PBE0-D3(BJ)/SMD//B3LYP-D4 predicts that the transformation of H₂O₂ plus SiF(OH)₂(NHSiH₃) into SiH₃(NH₂) plus SiF(OH)₂(OOH) under aqueous conditions (1 M undissociated species in pure water, implicit solvent only) (remark: checked against only a few measurements) has a Gibbs energy of reaction at 25 °C of -1.9 kJ/mol.
LC-ωPBE-D3(BJ)/SMD//B3LYP-D4 gives the aqueous reaction H3PO4 + Ga(OH)2(NHGaF2(H2O))(H2O) → P(O)(OH)2(OGaF2(H2O)) + Ga(OH)2(NH2)(H2O) (1 M undissociated species in pure water, implicit solvent only) (remark: checked against only a few measurements) a Gibbs energy of reaction at 25 °C of -29.3 kJ/mol.
DLPNO-CCSD(T)/CBS//B3LYP-D4 plus ωB97M-V/SMD solvation predicts that the transformation of H₂O plus Si(SiH₃)₃(NHSiH₃) into SiH₃(NH₂) plus Si(OH)(SiH₃)₃ under aqueous conditions (1 M undissociated species in pure water, implicit solvent only) (remark: checked against only a few measurements) has a Gibbs energy of reaction at 25 °C of -23.5 kJ/mol.
DLPNO-CCSD(T)/CBS//B3LYP-D4 plus ωB97M-V/SMD solvation gives the solution-phase reaction HF + Al(OH)₂(OAlCl₂(H₂O))(H₂O) → AlFCl₂(H₂O) + Al(OH)₃(H₂O) (H2O solvent) (1 M undissociated species in pure water, implicit solvent only) (remark: checked against only a few measurements; the continuum hydrates HF too weakly) a Gibbs energy of reaction at 25 °C of -15.3 kJ/mol.
ωB97M-V/SMD//B3LYP-D4 predicts that the transformation of SiF₃(CH₂F) plus H₂O into CH₃F plus SiF₃(OH) under aqueous conditions (1 M undissociated species in pure water, implicit solvent only) (remark: checked against only a few measurements) has a Gibbs energy of reaction at 25 °C of -121.6 kJ/mol and an electronic energy of reaction of -111.0 kJ/mol.
r2SCAN-D4/SMD//B3LYP-D4 predicts that the transformation of HCl plus GeH(OH)(SiH₃)₂ into H₂O plus GeHCl(SiH₃)₂ under aqueous conditions (1 M undissociated species in pure water, implicit solvent only) (remark: checked against only a few measurements) has a Gibbs energy of reaction at 25 °C of -55.8 kJ/mol.
ωB97M-V/SMD//B3LYP-D4 gives the aqueous reaction Si(OH)(CH3)(OSiH3)2 + H3PO4 → CH4 + Si(OH)(OSiH3)2(OP(O)(OH)2) (undissociated molecules at 1 mol/L in pure water, no explicit solvent) (remark: checked against only a few measurements) a Gibbs energy of reaction at 25 °C of -92.2 kJ/mol and an electronic energy of reaction of -106.0 kJ/mol.
ωB97M-V/SMD//B3LYP-D4 predicts that the aqueous reaction Cl2 + Si(OH)2(SiH3)2 → SiCl(OH)2(SiH3) + SiH3Cl (undissociated molecules at 1 mol/L in pure water, no explicit solvent) (remark: checked against only a few measurements) has a Gibbs energy of reaction at 25 °C of -395.7 kJ/mol and an electronic energy of reaction of -395.8 kJ/mol.
r2SCAN-D4/SMD//B3LYP-D4 gives the aqueous reaction H2O + TiF3(NH2) → NH3 + TiF3(OH) (undissociated molecules at 1 mol/L in pure water, no explicit solvent) (remark: checked against only a few measurements) a Gibbs energy of reaction at 25 °C of -56.4 kJ/mol.
PBE0-D3(BJ)/SMD//B3LYP-D4 predicts that the transformation of H₃PO₄ + Ge(OH)₂(GeH₃)(OGeH₃) into P(O)(OH)₂(OGe(OH)₂(GeH₃)) + GeH₃(OH) with H2O as the solvent (1 M undissociated species in pure water, implicit solvent only) (remark: checked against only a few measurements) has a Gibbs energy of reaction at 25 °C of -12.4 kJ/mol.
ωB97M-V/C-PCM//B3LYP-D4 gives the aqueous reaction H2O + C2H8O2Si2 (SMILES O[Si]1(O)C[SiH2]C1) → Si(OH)3(CH2SiH2CH3) (undissociated molecules at 1 mol/L in pure water, no explicit solvent) (remark: checked against only a few measurements) a Gibbs energy of reaction at 25 °C of -151.0 kJ/mol.
LC-ωPBE-D3(BJ)/SMD//B3LYP-D4 predicts that the aqueous reaction H2O + H16GeOSi9 (SMILES O[Si]12[SiH2][SiH]3[SiH2][SiH]([SiH2][SiH]([SiH2]3)[GeH2]1)[SiH2]2) → H18GeO2Si9 (SMILES O[Si]1(O)[SiH2][SiH]2[SiH2][SiH]([GeH3])[SiH2][SiH]([SiH2]2)[SiH2]1) (undissociated molecules at 1 mol/L in pure water, no explicit solvent) (remark: checked against only a few measurements) has a Gibbs energy of reaction at 25 °C of -30.0 kJ/mol.
ωB97M-V/SMD//B3LYP-D4 gives the solution-phase reaction HF + Ga(OH)₂(OGaCl₂(H₂O))(H₂O) → GaFCl₂(H₂O) + Ga(OH)₃(H₂O) (H2O solvent) (1 M undissociated species in pure water, implicit solvent only) (remark: checked against only a few measurements; the continuum hydrates HF too weakly) a Gibbs energy of reaction at 25 °C of 4.3 kJ/mol and an electronic energy of reaction of 20.6 kJ/mol.
ωB97M-V/SMD//B3LYP-D4 predicts that the transformation of HF plus AlCl₂(SbH₂)(H₂O) into AlFCl₂(H₂O) plus SbH₃ under aqueous conditions (1 M undissociated species in pure water, implicit solvent only) (remark: checked against only a few measurements; the continuum hydrates HF too weakly) has a Gibbs energy of reaction at 25 °C of -135.4 kJ/mol and an electronic energy of reaction of -124.3 kJ/mol.
DLPNO-CCSD(T)/CBS//B3LYP-D4 plus ωB97M-V/SMD solvation gives the transformation of H₂O plus SiH₂(OH)₂ into SiH(OH)₃ plus H₂ under aqueous conditions (1 M undissociated species in pure water, implicit solvent only) (remark: checked against only a few measurements) a Gibbs energy of reaction at 25 °C of -90.5 kJ/mol.
ωB97M-V/SMD//B3LYP-D4 gives the aqueous reaction H2O + GeF3(NH2) → NH3 + GeF3(OH) (undissociated molecules at 1 mol/L in pure water, no explicit solvent) (remark: checked against only a few measurements) a Gibbs energy of reaction at 25 °C of -2.9 kJ/mol and an electronic energy of reaction of 6.3 kJ/mol.
LC-ωPBE-D3(BJ)/SMD//B3LYP-D4 gives the transformation of Br₂ plus Al(OH)₂(NH₂)(H₂O) into NH₂Br plus AlBr(OH)₂(H₂O) under aqueous conditions (1 M undissociated species in pure water, implicit solvent only) (remark: checked against only a few measurements) a Gibbs energy of reaction at 25 °C of 35.7 kJ/mol.
r2SCAN-D4/SMD//B3LYP-D4 gives Si(OH)₃(OB(OH)₂) + H₂O₂ → B(OH)₃ + Si(OH)₃(OOH) (in water) (1 M undissociated species in pure water, implicit solvent only) (remark: checked against only a few measurements) a Gibbs energy of reaction at 25 °C of 10.6 kJ/mol.